## URhAl (space group P6̄2m)
DFT-r2SCAN results
E_f: -0.69 eV per atom